Simulation summary

transition-state theory on PBEsol with r²SCAN+rVV10's prefactor predicts that the isolated Bi adatom on Cu(111) at an A step (square microfacet) (remark: the same calculation in r2SCAN+rVV10 missed its lab check on barriers) has a hopping rate per path along the step edge, at its foot, at 25 °C of 7.2e+07 s⁻¹, a hopping rate per path along the step edge, at its foot, at 100 °C of 5.4e+08 s⁻¹, a hopping rate per path along the step edge, at its foot, at 250 °C of 5.3e+09 s⁻¹ and a hopping rate per path along the step edge, at its foot, at 400 °C of 1.9e+10 s⁻¹.
transition-state theory on PBEsol gives the isolated Rh adatom on Zn(0001) at an A step (square microfacet) (remark: the same calculation in r2SCAN+rVV10 missed its lab check on barriers; a lower site may have been missed; the adatom is metastable, as it's lower once it enters or rearranges the surface; the adatom is partly embedded, or the surface buckles under it; the prefactor is assumed, and may be tenfold off; only a scale, as the barrier is under 3 kT) a hopping rate per path along the step edge, at its foot, at 25 °C of 2.9e+12 s⁻¹, a hopping rate per path along the step edge, at its foot, at 100 °C of 4.2e+12 s⁻¹, a hopping rate per path along the step edge, at its foot, at 250 °C of 7e+12 s⁻¹ and a hopping rate per path along the step edge, at its foot, at 400 °C of 9.9e+12 s⁻¹.
transition-state theory on r²SCAN+rVV10 gives an isolated Ti atom adsorbed at the B-type ledge of Au(111) (triangular microfacet geometry) (remark: this method missed its lab check on barriers; a lower site may have been missed; the adatom is metastable, as it's lower once it enters or rearranges the surface; the prefactor is assumed, and may be tenfold off) a hopping rate per path along the step edge, at its foot, at 25 °C of 1.8e+06 s⁻¹, a hopping rate per path along the step edge, at its foot, at 100 °C of 3.2e+07 s⁻¹, a hopping rate per path along the step edge, at its foot, at 250 °C of 8.7e+08 s⁻¹ and a hopping rate per path along the step edge, at its foot, at 400 °C of 5.4e+09 s⁻¹.
transition-state theory on r²SCAN+rVV10 predicts that an isolated Zr atom adsorbed at the B-type ledge of Ir(111) (triangular microfacet geometry) (remark: this method missed its lab check on barriers) has a hopping rate per path along the step edge, at its foot, at 25 °C of 420 s⁻¹, a hopping rate per path along the step edge, at its foot, at 100 °C of 37000 s⁻¹, a hopping rate per path along the step edge, at its foot, at 250 °C of 5.9e+06 s⁻¹ and a hopping rate per path along the step edge, at its foot, at 400 °C of 9.9e+07 s⁻¹.
transition-state theory on r²SCAN+rVV10 with PBEsol's prefactor gives an isolated Co atom adsorbed at the B-type ledge of Pd(111) (triangular microfacet geometry) (remark: this method missed its lab check on barriers; the adatom is metastable, as it's lower once it enters or rearranges the surface; the slab's magnetism may be an artefact) a hopping rate per path along the step edge, at its foot, at 25 °C of 1.3e+06 s⁻¹, a hopping rate per path along the step edge, at its foot, at 100 °C of 2.2e+07 s⁻¹, a hopping rate per path along the step edge, at its foot, at 250 °C of 5.9e+08 s⁻¹ and a hopping rate per path along the step edge, at its foot, at 400 °C of 3.6e+09 s⁻¹.
transition-state theory on PBEsol gives an isolated Cr atom adsorbed at the B-type ledge of Pt(111) (triangular microfacet geometry) (remark: the same calculation in r2SCAN+rVV10 missed its lab check on barriers) a hopping rate per path along the step edge, at its foot, at 25 °C of 1e+06 s⁻¹, a hopping rate per path along the step edge, at its foot, at 100 °C of 2e+07 s⁻¹, a hopping rate per path along the step edge, at its foot, at 250 °C of 5.6e+08 s⁻¹ and a hopping rate per path along the step edge, at its foot, at 400 °C of 3.5e+09 s⁻¹.
transition-state theory on r²SCAN+rVV10 with PBEsol's prefactor gives the isolated In adatom on Hf(0001) at an A step (square microfacet) (remark: this method missed its lab check on barriers; the slab's magnetism may be an artefact) a hopping rate per path along the step edge, at its foot, at 25 °C of 320000 s⁻¹, a hopping rate per path along the step edge, at its foot, at 100 °C of 7.9e+06 s⁻¹, a hopping rate per path along the step edge, at its foot, at 250 °C of 3.1e+08 s⁻¹ and a hopping rate per path along the step edge, at its foot, at 400 °C of 2.3e+09 s⁻¹.
transition-state theory on RPBE with PBEsol's prefactor predicts that a single Ti adatom at a B step (with a triangular microfacet) of Rh(111) (remark: the same calculation in r2SCAN+rVV10 missed its lab check on barriers) has a hopping rate per path along the step edge, at its foot, at 25 °C of 1.1e+10 s⁻¹ and a hopping rate per path along the step edge, at its foot, at 100 °C of 2.8e+10 s⁻¹.
transition-state theory on PBEsol with r²SCAN+rVV10's prefactor gives an isolated Ti atom adsorbed at the B-type ledge of Mg(0001) (triangular microfacet geometry) (remark: the same calculation in r2SCAN+rVV10 missed its lab check on barriers; the adatom is metastable, as it's lower once it enters or rearranges the surface) a hopping rate per path along the step edge, at its foot, at 25 °C of 4.5e+10 s⁻¹ and a hopping rate per path along the step edge, at its foot, at 100 °C of 1e+11 s⁻¹.
transition-state theory on r²SCAN+rVV10 with PBEsol's prefactor gives the isolated Al adatom on Zr(0001) at an A step (square microfacet) (remark: this method missed its lab check on barriers; the slab's magnetism may be an artefact) a hopping rate per path along the step edge, at its foot, at 25 °C of 45000 s⁻¹, a hopping rate per path along the step edge, at its foot, at 100 °C of 1.8e+06 s⁻¹, a hopping rate per path along the step edge, at its foot, at 250 °C of 1.3e+08 s⁻¹ and a hopping rate per path along the step edge, at its foot, at 400 °C of 1.3e+09 s⁻¹.
transition-state theory on RPBE with PBEsol's prefactor gives a single Co adatom at a close-packed step of V(110) (remark: the same calculation in r2SCAN+rVV10 missed its lab check on barriers; the adatom is metastable, as it's lower once it enters or rearranges the surface; functionals disagree on its spin) a hopping rate per path along the step edge, at its foot, at 25 °C of 1.1e+07 s⁻¹, a hopping rate per path along the step edge, at its foot, at 100 °C of 1.4e+08 s⁻¹, a hopping rate per path along the step edge, at its foot, at 250 °C of 2.3e+09 s⁻¹ and a hopping rate per path along the step edge, at its foot, at 400 °C of 1.1e+10 s⁻¹.
transition-state theory on PBEsol predicts that an isolated Ag atom adsorbed at the B-type ledge of Ru(0001) (triangular microfacet geometry) (remark: the same calculation in r2SCAN+rVV10 missed its lab check on barriers) has a hopping rate per path along the step edge, at its foot, at 25 °C of 86000 s⁻¹, a hopping rate per path along the step edge, at its foot, at 100 °C of 2.5e+06 s⁻¹, a hopping rate per path along the step edge, at its foot, at 250 °C of 1.2e+08 s⁻¹ and a hopping rate per path along the step edge, at its foot, at 400 °C of 9.8e+08 s⁻¹.
transition-state theory on r²SCAN+rVV10 with RPBE's prefactor predicts that a single Bi adatom at a close-packed step of fcc Co(100) (remark: this method missed its lab check on barriers) has a hopping rate per path along the step edge, at its foot, at 25 °C of 3.4e+08 s⁻¹, a hopping rate per path along the step edge, at its foot, at 100 °C of 1.8e+09 s⁻¹, a hopping rate per path along the step edge, at its foot, at 250 °C of 1.2e+10 s⁻¹ and a hopping rate per path along the step edge, at its foot, at 400 °C of 3.4e+10 s⁻¹.
transition-state theory on RPBE with PBEsol's prefactor predicts that an isolated Sb atom adsorbed at the B-type ledge of Ti(0001) (triangular microfacet geometry) (remark: the same calculation in r2SCAN+rVV10 missed its lab check on barriers) has a hopping rate per path along the step edge, at its foot, at 25 °C of 8.1e+07 s⁻¹, a hopping rate per path along the step edge, at its foot, at 100 °C of 6.4e+08 s⁻¹, a hopping rate per path along the step edge, at its foot, at 250 °C of 6.7e+09 s⁻¹ and a hopping rate per path along the step edge, at its foot, at 400 °C of 2.5e+10 s⁻¹.